{"compound": "MgK2ZnF6", "space_group": "No. 225", "method": "DD-PBE0", "calculated minimum direct energy gap [eV]": 11.76}